DFT results

[r2SCAN] hexagonal CaGe3Ru in #194: volume = 18.6 Å^3/atom